Computed values

Calculations on Pt₆CoSi₇ in P4/mmm, #123 with DFT-PBEsol yield a theoretical band gap of 0.00 eV. Calculations on Mg4Pt2PdAg in R-3m with DFT-r2SCAN yield an elastic constant C33 of 197.3 GPa, an elastic constant C44 of 27.76 GPa, a Poisson's ratio (Hill average) of 0.367, a longitudinal speed of sound in a polycrystal of 4.070 km/s, a transverse speed of sound in a polycrystal of 1.864 km/s and an elastic Debye temperature of 247.8 K. With DFT-PBEsol, we obtain for TiCo₂ in C2/m, #12 a density of 7.957 g/cm³, a mean distance to the nearest neighbour of 2.453 Å, a lattice constant a of 7.867 Å, a lattice constant b of 3.649 Å, a lattice constant c of 4.978 Å and a β of the conventional cell of 104.5 °. With optPBE-vdW, we obtain for Co₅GaC₂ in Immm, #71 a net magnetic moment of 0.00 μB/atom.